Calculated properties

α-Al2O3, Hf_Al–La_Al by HSE => complex binding energy (Hf_Al^1+ + La_Al^1+ ⇌ (Hf_Al-La_Al)^2+, energy released on pairing) 0.09 eV, complex binding energy (Hf_Al^1+ + La_Al^0 ⇌ (Hf_Al-La_Al)^1+, energy released on pairing) 0.41 eV, complex binding energy (Hf_Al^0 + La_Al^0 ⇌ (Hf_Al-La_Al)^0, energy released on pairing) 0.56 eV, complex binding energy (Hf_Al^1- + La_Al^0 ⇌ (Hf_Al-La_Al)^1-, energy released on pairing) 0.63 eV